First-principles data

Within harmonic transition-state theory on r2SCAN+rVV10//rev-vdW-DF2, the elementary step CH3N(CH)CH2CN(CH3)CH3* + * → CH3N(C)CH2CN(CH3)CH3* + H* on Ni(111) (remark: the same calculation in rev-vdW-DF2 missed its lab check on barriers) is found to have a log10(kf/s⁻¹) at 200 °C of 10.7, a log10(kf/s⁻¹) at 300 °C of 11.2, a log10(kf/s⁻¹) at 400 °C of 11.6 and a lg(k_rev/s⁻¹) at 300 °C, site-normalised, unit coverages of 6.5.

the reaction Al(CH3)2(Cp)* → Al(CH3)2* + (Cp)* on Al/Co-terminated CoAl(110) was studied in harmonic transition-state theory on rev-vdW-DF2 (remark: this method missed its lab check on barriers; a lower path, on which other bonds change too, may exist; further bonds break past the saddle), where its log10(kf/s⁻¹) at 200 °C equals 11.0, its log10(kf/s⁻¹) at 300 °C equals 11.3, its log10(kf/s⁻¹) at 400 °C equals 11.5, its lg(k_rev/s⁻¹) at 300 °C, site-normalised, unit coverages equals 4.3 and its log10 of the reactive sticking probability at 300 °C equals 0.0.

Within harmonic transition-state theory on optB88-vdW//rev-vdW-DF2, surface decomposition of CNH2* to CNH* + H* on the Si termination of NbSi2(10-12) (remark: the same calculation in rev-vdW-DF2 missed its lab check on barriers; the surface itself rearranges) is found to have a log10(kf/s⁻¹) at 200 °C of 4.5, a log10(kf/s⁻¹) at 300 °C of 6.1, a log10(kf/s⁻¹) at 400 °C of 7.2 and a lg(k_rev/s⁻¹) at 300 °C, site-normalised, unit coverages of 1.4.

Within harmonic transition-state theory on r2SCAN+rVV10//rev-vdW-DF2, the decomposition CHCHCHCHCH* → CHCHCCHCH* + H* over Si-terminated PtSi(011), indexed with b < a < c (remark: the same calculation in rev-vdW-DF2 missed its lab check on barriers) is found to have a log10(kf/s⁻¹) at 200 °C of 4.8, a log10(kf/s⁻¹) at 300 °C of 6.2, a log10(kf/s⁻¹) at 400 °C of 7.1 and a lg(k_rev/s⁻¹) at 300 °C, site-normalised, unit coverages of 4.5.

the reaction W(CH3C(CH2)(CH3)N)((CH3)3CN)* → W((CH3)3CN)* + CH3C(CH2)(CH3)N* on Si-terminated tetragonal WSi2(112) was studied in harmonic transition-state theory on RPBE//rev-vdW-DF2 (remark: the saddle has no imaginary mode on a rigid slab), where its log10(kf/s⁻¹) at 200 °C equals -5.4, its log10(kf/s⁻¹) at 300 °C equals -2.2, its log10(kf/s⁻¹) at 400 °C equals 0.0 and its lg(k_rev/s⁻¹) at 300 °C, site-normalised, unit coverages equals -2.6.

the reaction SiClI2* → SiClI* + I* on Mo/Si-terminated tetragonal MoSi2(110) was studied in harmonic transition-state theory on RPBE//rev-vdW-DF2 (remark: further bonds break past the saddle), where its log10(kf/s⁻¹) at 200 °C equals 11.1, its log10(kf/s⁻¹) at 300 °C equals 11.3, its log10(kf/s⁻¹) at 400 °C equals 11.5 and its lg(k_rev/s⁻¹) at 300 °C, site-normalised, unit coverages equals 12.1.

the reaction Mo(EtCp)2* → Mo(cyclo[C(CHCH3)CHCHCHCH])(EtCp)* + H* on Mo(110) was studied in harmonic transition-state theory on RPBE//rev-vdW-DF2, where its log10(kf/s⁻¹) at 200 °C equals 8.0, its log10(kf/s⁻¹) at 300 °C equals 8.9, its log10(kf/s⁻¹) at 400 °C equals 9.5 and its lg(k_rev/s⁻¹) at 300 °C, site-normalised, unit coverages equals 3.5.

the reaction Cu(Me-amd)* → Cu* + Me-amd* on Al-terminated θ-CuAl2(001) (Me-amd: N,N'-dimethylacetamidinate) was studied in harmonic transition-state theory on optB88-vdW//rev-vdW-DF2 (remark: the same calculation in rev-vdW-DF2 missed its lab check on barriers; no saddle, as the path falls straight to the products), where its log10(kf/s⁻¹) at 200 °C equals 8.4, its log10(kf/s⁻¹) at 300 °C equals 8.9, its log10(kf/s⁻¹) at 400 °C equals 9.3 and its log10 of the reactive sticking probability at 300 °C equals 0.0.

Within harmonic transition-state theory on RPBE//rev-vdW-DF2, the reaction Mo((CH3)3CN)(NH)* → Mo((CH3)3CNH)N* on Mo/N-terminated β-Mo2N(001) (remark: the program warned about an electronic state) is found to have a log10(kf/s⁻¹) at 200 °C of -17.2, a log10(kf/s⁻¹) at 300 °C of -11.9 and a log10(kf/s⁻¹) at 400 °C of -8.3.

the reaction Pt(MeCp)(CH3)3* + O* → Pt(MeCp)(CH2)(CH3)2* + OH* on Pt(111) was studied in harmonic transition-state theory on rev-vdW-DF2 (remark: this method missed its lab check on barriers), where its log10 of the forward rate constant in site⁻¹ s⁻¹ at 200 °C and unit coverages equals -1.1, its log10 of the forward rate constant in site⁻¹ s⁻¹ at 300 °C and unit coverages equals 1.3, its log10 of the forward rate constant in site⁻¹ s⁻¹ at 400 °C and unit coverages equals 3.0 and its lg(k_rev/s⁻¹) at 300 °C, site-normalised, unit coverages equals -10.0.

Within harmonic transition-state theory on r2SCAN+rVV10//rev-vdW-DF2, CCHCHC* dissociation into CHCHC* and C* on Rh(111) (remark: the same calculation in rev-vdW-DF2 missed its lab check on barriers; the slab's lower magnetic state isn't used) is found to have a log10(kf/s⁻¹) at 200 °C of -2.8, a log10(kf/s⁻¹) at 300 °C of 0.0, a log10(kf/s⁻¹) at 400 °C of 1.9 and a lg(k_rev/s⁻¹) at 300 °C, site-normalised, unit coverages of 2.8.

the conversion of TaNF4* + H* to TaNF3* + HF* on the N termination of ε-TaN(10-11) was studied in harmonic transition-state theory on RPBE//rev-vdW-DF2 (remark: a lower path, on which other bonds change too, may exist; a much lower path may exist; a reactant or product has no intact minimum), where its log10 of the forward rate constant in site⁻¹ s⁻¹ at 200 °C and unit coverages equals -12.2, its log10 of the forward rate constant in site⁻¹ s⁻¹ at 300 °C and unit coverages equals -7.7 and its log10 of the forward rate constant in site⁻¹ s⁻¹ at 400 °C and unit coverages equals -4.6.

surface decomposition of TaHCl4* to TaCl4* + H* on the Al termination of Al3Ta(110) was studied in harmonic transition-state theory on RPBE//rev-vdW-DF2, where its log10(kf/s⁻¹) at 200 °C equals 8.2, its log10(kf/s⁻¹) at 300 °C equals 9.0 and its log10(kf/s⁻¹) at 400 °C equals 9.6.

the reaction CN* → C* + N* on Si-terminated IrSi(011) (axes b < a < c) was studied in harmonic transition-state theory on RPBE//rev-vdW-DF2 (remark: the barrier may be too low, as DFT didn't follow the whole path), where its log10(kf/s⁻¹) at 200 °C equals -19.4, its log10(kf/s⁻¹) at 300 °C equals -13.7, its log10(kf/s⁻¹) at 400 °C equals -9.8 and its lg(k_rev/s⁻¹) at 300 °C, site-normalised, unit coverages equals 5.7.

the reaction Ni(CO)* → Ni* + CO* on Ni-terminated δ-Ni2Si(100) (axes b < a < c) was studied in harmonic transition-state theory on RPBE//rev-vdW-DF2, where its log10(kf/s⁻¹) at 200 °C equals 7.1, its log10(kf/s⁻¹) at 300 °C equals 8.1, its log10(kf/s⁻¹) at 400 °C equals 8.7 and its lg(k_rev/s⁻¹) at 300 °C, site-normalised, unit coverages equals 8.3.

the reaction cyclo[C(C(C)(CH3))CCC(C)CHCH]* → CH3C(C)C(CC)CHCHCC* on Ru(0001) was studied in harmonic transition-state theory on optB88-vdW//rev-vdW-DF2 (remark: the same calculation in rev-vdW-DF2 missed its lab check on barriers), where its log10(kf/s⁻¹) at 200 °C equals 4.1, its log10(kf/s⁻¹) at 300 °C equals 5.7, its log10(kf/s⁻¹) at 400 °C equals 6.9 and its log10 of the reverse rate constant in s⁻¹ at 300 °C equals 5.4.

Within harmonic transition-state theory on RPBE//rev-vdW-DF2, the reaction Ti(N(CH3)2)2(Cp)* → Ti(N(CH3)2)2* + (Cp)* on Si-terminated C54-TiSi2(111) (remark: the barrier may be too low, as DFT didn't follow the whole path; DFT didn't follow the whole path) is found to have a log10(kf/s⁻¹) at 200 °C of 2.8, a log10(kf/s⁻¹) at 300 °C of 4.8 and a log10(kf/s⁻¹) at 400 °C of 6.2.

Within harmonic transition-state theory on rev-vdW-DF2, the elementary step C2H5* + * → CH3CH* + H* on Co(0001) (remark: this method missed its lab check on barriers) is found to have a log10(kf/s⁻¹) at 200 °C of 9.7, a log10(kf/s⁻¹) at 300 °C of 10.4, a log10(kf/s⁻¹) at 400 °C of 10.8 and a lg(k_rev/s⁻¹) at 300 °C, site-normalised, unit coverages of 7.7.

Within harmonic transition-state theory on rev-vdW-DF2, the elementary step CH2C(O)CCO* + * → CHC(O)CCO* + H* on Ir(211) (remark: this method missed its lab check on barriers) is found to have a log10(kf/s⁻¹) at 200 °C of 8.2, a log10(kf/s⁻¹) at 300 °C of 9.2, a log10(kf/s⁻¹) at 400 °C of 9.9 and a lg(k_rev/s⁻¹) at 300 °C, site-normalised, unit coverages of 6.4.

surface decomposition of Si3H8* to SiH3SiH2SiH2* + H* on the Si termination of Mo3Si(110) was studied in harmonic transition-state theory on rev-vdW-DF2 (remark: this method missed its lab check on barriers; it probably has a faster way to split), where its log10(kf/s⁻¹) at 200 °C equals 11.9, its log10(kf/s⁻¹) at 300 °C equals 12.2, its log10(kf/s⁻¹) at 400 °C equals 12.4 and its log10 of the reactive sticking probability at 300 °C equals 0.0.

the elementary step AlCl4* → AlCl3* + Cl* on the Al-terminated (110) surface of γ-TiAl was studied in harmonic transition-state theory on rev-vdW-DF2 (remark: this method missed its lab check on barriers), where its log10(kf/s⁻¹) at 200 °C equals 12.2, its log10(kf/s⁻¹) at 300 °C equals 12.2, its log10(kf/s⁻¹) at 400 °C equals 12.2 and its lg(k_rev/s⁻¹) at 300 °C, site-normalised, unit coverages equals 9.4.

Within harmonic transition-state theory on optB88-vdW//rev-vdW-DF2, the reaction TaI3* → TaI2* + I* on Si-terminated TaSi2(10-12) (remark: the same calculation in rev-vdW-DF2 missed its lab check on barriers; the surface itself rearranges) is found to have a log10(kf/s⁻¹) at 200 °C of 10.7, a log10(kf/s⁻¹) at 300 °C of 11.0, a log10(kf/s⁻¹) at 400 °C of 11.3 and a lg(k_rev/s⁻¹) at 300 °C, site-normalised, unit coverages of 10.2.

Within harmonic transition-state theory on optB88-vdW//rev-vdW-DF2, the reaction TiCp(NH)Cl3* → TiCp(NH)Cl2* + Cl* on N/Ti-terminated TiN(100) (remark: the same calculation in rev-vdW-DF2 missed its lab check on barriers) is found to have a log10(kf/s⁻¹) at 200 °C of 7.9, a log10(kf/s⁻¹) at 300 °C of 8.8, a log10(kf/s⁻¹) at 400 °C of 9.5 and a lg(k_rev/s⁻¹) at 300 °C, site-normalised, unit coverages of 8.8.

the reaction CH3NH2* → CH3* + NH2* on Ru/Si-terminated CsCl-type RuSi(110) was studied in harmonic transition-state theory on r2SCAN+rVV10//rev-vdW-DF2 (remark: the same calculation in rev-vdW-DF2 missed its lab check on barriers), where its log10(kf/s⁻¹) at 200 °C equals -12.5, its log10(kf/s⁻¹) at 300 °C equals -8.1, its log10(kf/s⁻¹) at 400 °C equals -4.9, its lg(k_rev/s⁻¹) at 300 °C, site-normalised, unit coverages equals -5.2 and its log10 of the reactive sticking probability at 300 °C equals -14.3.